Calculated properties

Li4HfSc5 [P4/mmm] by PBEsol => N(E) within ~0.2 eV of E_F 1.485 states/eV per atom, modulus of rigidity (Hill average) 17.46 GPa, Hill-averaged Young's modulus 45.41 GPa, single-crystal elastic constant C11 69.06 GPa, single-crystal elastic constant C12 28.10 GPa, single-crystal elastic constant C13 34.47 GPa
niccolite (NiAs), +2.25% biaxial strain in the (0001) plane, other dimensions held by PBEsol => N(E) within ~0.2 eV of E_F 0.640 states/eV per atom, mean Fermi speed 5.118 10⁵ m/s, strain energy E_s 13.93 meV/atom, average in-plane stress (tensile positive) 6.817 GPa
L12 Ni3Ge [Pm-3m] by rVV10 => N(E) within ~0.2 eV of E_F 0.641 states/eV per atom, mean Fermi speed 1.381 10⁵ m/s, modulus of rigidity (Hill average) 82.11 GPa, Hill-averaged Young's modulus 214.1 GPa, single-crystal elastic constant C11 262.9 GPa, single-crystal elastic constant C12 141.7 GPa; vs observed: C11 = 263 GPa (L12), C12 = 143 GPa (L12)
Ga3Y [Pm-3m] by PBEsol (remark: doubtful) => N(E) within ~0.2 eV of E_F 0.437 states/eV per atom, mean Fermi speed 6.530 10⁵ m/s
Y2NBi [P4/nmm], +2.25% shear strain between [100] and [001] by OFR2 => N(E) within ~0.2 eV of E_F 0.088 states/eV per atom
Ir4TiGe3 [I4/mmm] by HISS => N(E) within ~0.2 eV of E_F 0.474 states/eV per atom
AlB2-type ZrB2 [P6/mmm], -3% uniaxial strain along [1-100] by WC => N(E) within ~0.2 eV of E_F 0.098 states/eV per atom
Al6CuRu2 [C2/m], -1.2% uniaxial strain along [100] by vdW-DF-cx => N(E) within ~0.2 eV of E_F 0.212 states/eV per atom, strain energy E_s 1.513 meV/atom, σ_uniaxial (tensile > 0) -2.817 GPa
MgCu4Zr [F-43m] by r2SCAN-L => N(E) within ~0.2 eV of E_F 0.447 states/eV per atom
NiRu4Ge5 [C2/m] by N12 => N(E) within ~0.2 eV of E_F 0.646 states/eV per atom
PtTa3 [Cmmm], at 8 GPa by sX-LDA => N(E) within ~0.2 eV of E_F 0.725 states/eV per atom, mean Fermi speed 5.186 10⁵ m/s
Ni4Co [I4/m] by LDA => N(E) within ~0.2 eV of E_F 1.272 states/eV per atom, spin polarisation near the Fermi level -72.90 %, modulus of rigidity (Hill average) 124.5 GPa, Hill-averaged Young's modulus 321.7 GPa, single-crystal elastic constant C11 396.0 GPa, single-crystal elastic constant C12 173.3 GPa